Simulation summary

DFT-r2SCAN predicts that Nb₄PdS₈ (space group P6₃/mmc, No. 194) has an average interband ε₂ between 800 and 2500 nm of 15.